Crystal  Space group  System  Theory  Remark  Total magnetization of the cell [μ_B]
Sc4AlN5  R-3m  neutral Sc vacancy (site 2 of 2), 40-atom cell  PBE  doubtful  1.026